Computed values

Crystal  Symmetry  Theory  Remark  Result
Hf₄GaN₂  P6₃/mmc  r²SCAN  -  average surface energy γ_avg of the Wulff particle 2.01 J/m2; area fraction of the dominant facet family in the Wulff shape 49 %; equilibrium morphology flatness 1; elongation of the Wulff polyhedron 1.27; sphericity (Wulff construction) 0.94; formation energy of a 5 nm nanoparticle -1.037 eV/atom
Sr4BiAsO  I4mm  r2SCAN+rVV10  -  average surface energy γ_avg of the Wulff particle 0.70 J/m2
Mn₂CoB₂  P4/mbm  r2SCAN+rVV10  -  average surface energy γ_avg of the Wulff particle 3.128 J/m2; area fraction of the dominant facet family in the Wulff shape 36 %; equilibrium morphology flatness 1; elongation of the Wulff polyhedron 1; sphericity (Wulff construction) 0.95; formation energy of a 5 nm nanoparticle -0.202 eV/atom
Mg3MoN4  Pmn21  r2SCAN+rVV10  -  average surface energy γ_avg of the Wulff particle 1.60 J/m2; equilibrium morphology flatness 1.16
MgIrO₄  Cmmm  r²SCAN  -  average surface energy γ_avg of the Wulff particle 1.00 J/m2; area fraction of the dominant facet family in the Wulff shape 41 %; equilibrium morphology flatness 1.59; elongation of the Wulff polyhedron 1.16; sphericity (Wulff construction) 0.87; formation energy of a 5 nm nanoparticle -1.376 eV/atom
LaUO₄  I4₁/amd  r²SCAN  -  average surface energy γ_avg of the Wulff particle 0.522 J/m2; area fraction of the dominant facet family in the Wulff shape 100 %; equilibrium morphology flatness 1.02; elongation of the Wulff polyhedron 1; sphericity (Wulff construction) 0.85; formation energy of a 5 nm nanoparticle -3.617 eV/atom
Sc₃AlO₆  Ia-3  r2SCAN+rVV10  -  average surface energy γ_avg of the Wulff particle 1.278 J/m2; area fraction of the dominant facet family in the Wulff shape 100 %; equilibrium morphology flatness 1; elongation of the Wulff polyhedron 1; sphericity (Wulff construction) 0.85; formation energy of a 5 nm nanoparticle -3.592 eV/atom
Ti₃TaIn₂  Cmmm  r2SCAN+rVV10  -  average surface energy γ_avg of the Wulff particle 1.875 J/m2; equilibrium morphology flatness 1.24; elongation of the Wulff polyhedron 1.01; sphericity (Wulff construction) 0.93; formation energy of a 5 nm nanoparticle 0.081 eV/atom
LaSc₂Te₄  Pnma  r2SCAN+rVV10  -  average surface energy γ_avg of the Wulff particle 0.71 J/m2; area fraction of the dominant facet family in the Wulff shape 27 %; equilibrium morphology flatness 1.067; elongation of the Wulff polyhedron 1.17; sphericity (Wulff construction) 0.95; formation energy of a 5 nm nanoparticle -1.425 eV/atom
ZnGaSnSb₃  C222₁  r2SCAN+rVV10  -  average surface energy γ_avg of the Wulff particle 0.69 J/m2; area fraction of the dominant facet family in the Wulff shape 22 %; equilibrium morphology flatness 1.042; elongation of the Wulff polyhedron 1.01; sphericity (Wulff construction) 0.96; formation energy of a 5 nm nanoparticle 0.042 eV/atom
Y₄NiRh₃  Pm  r²SCAN  -  average surface energy γ_avg of the Wulff particle 1.19 J/m2; area fraction of the dominant facet family in the Wulff shape 29 %; equilibrium morphology flatness 1.136; elongation of the Wulff polyhedron 1.07; sphericity (Wulff construction) 0.90; formation energy of a 5 nm nanoparticle -0.509 eV/atom
Sc6Ni16Si7  Fm-3m  r²SCAN  -  average surface energy γ_avg of the Wulff particle 2.057 J/m2; equilibrium morphology flatness 1; elongation of the Wulff polyhedron 1; sphericity (Wulff construction) 0.96; formation energy of a 5 nm nanoparticle -0.565 eV/atom
wurtz-stannite Cu₂HgSiS₄  -  r2SCAN+rVV10  -  average surface energy γ_avg of the Wulff particle 0.486 J/m2; formation energy of a 5 nm nanoparticle -0.416 eV/atom
SrO2  C2/c  r2SCAN+rVV10  -  average surface energy γ_avg of the Wulff particle 0.718 J/m2; area fraction of the dominant facet family in the Wulff shape 58 %; equilibrium morphology flatness 1.29; elongation of the Wulff polyhedron 1; sphericity (Wulff construction) 0.82; formation energy of a 5 nm nanoparticle -2.062 eV/atom
Hf₂TiO₆  Pbcn  r2SCAN+rVV10  -  average surface energy γ_avg of the Wulff particle 1.589 J/m2; equilibrium morphology flatness 1.12; elongation of the Wulff polyhedron 1.04; formation energy of a 5 nm nanoparticle -3.535 eV/atom
Hg4TeSe3  I-42m  r2SCAN+rVV10  -  average surface energy γ_avg of the Wulff particle 0.287 J/m2; area fraction of the dominant facet family in the Wulff shape 40 %; equilibrium morphology flatness 1.23; elongation of the Wulff polyhedron 1; sphericity (Wulff construction) 0.93; formation energy of a 5 nm nanoparticle -0.137 eV/atom
FeRh₅Ga₄  R-3m  r²SCAN  -  average surface energy γ_avg of the Wulff particle 1.65 J/m2; equilibrium morphology flatness 1.02; elongation of the Wulff polyhedron 1; sphericity (Wulff construction) 0.93; formation energy of a 5 nm nanoparticle -0.481 eV/atom
CuSn₂Sb₃  I-4m2  r2SCAN+rVV10  with most of the surface rearranged  average surface energy γ_avg of the Wulff particle 0.52 J/m2; equilibrium morphology flatness 1.035; elongation of the Wulff polyhedron 1; sphericity (Wulff construction) 0.95; formation energy of a 5 nm nanoparticle 0.217 eV/atom
Cu₃ScO₆  C2/m  r²SCAN  -  average surface energy γ_avg of the Wulff particle 0.568 J/m2; area fraction of the dominant facet family in the Wulff shape 56 %; equilibrium morphology flatness 2.59; elongation of the Wulff polyhedron 1.12; sphericity (Wulff construction) 0.73; formation energy of a 5 nm nanoparticle -1.236 eV/atom
Rh₂InSi  P4/mmm  r2SCAN+rVV10  -  average surface energy γ_avg of the Wulff particle 1.51 J/m2; area fraction of the dominant facet family in the Wulff shape 42 %; equilibrium morphology flatness 1.142; elongation of the Wulff polyhedron 1; sphericity (Wulff construction) 0.95; formation energy of a 5 nm nanoparticle -0.506 eV/atom
Lu₂SI₂  P-3m1  r2SCAN+rVV10  -  average surface energy γ_avg of the Wulff particle 0.30 J/m2; area fraction of the dominant facet family in the Wulff shape 61 %; equilibrium morphology flatness 4.293; elongation of the Wulff polyhedron 1; sphericity (Wulff construction) 0.67; formation energy of a 5 nm nanoparticle -1.600 eV/atom
NaIrO₃  Cmcm  r2SCAN+rVV10  -  average surface energy γ_avg of the Wulff particle 1.19 J/m2; area fraction of the dominant facet family in the Wulff shape 31 %; equilibrium morphology flatness 1.3; elongation of the Wulff polyhedron 1.25; sphericity (Wulff construction) 0.92; formation energy of a 5 nm nanoparticle -1.113 eV/atom
Y4CuS3  R-3m  r²SCAN  -  average surface energy γ_avg of the Wulff particle 0.84 J/m2; equilibrium morphology flatness 1; elongation of the Wulff polyhedron 1.02; formation energy of a 5 nm nanoparticle -1.573 eV/atom
Ca₃InSn₃  Imm2  r2SCAN+rVV10  -  average surface energy γ_avg of the Wulff particle 0.64 J/m2; equilibrium morphology flatness 1.142; elongation of the Wulff polyhedron 1.01; sphericity (Wulff construction) 0.92; formation energy of a 5 nm nanoparticle -0.454 eV/atom